Mg3CdN2I2 (Cmm2), +2.4% uniaxial strain along [010] by PET-OMat-S (machine-learned potential) -> V/N 23.2 Å3/atom
Sc4AlGaN6 (C2/m) by DFT (PBEsol) -> V/N 10.5 Å3/atom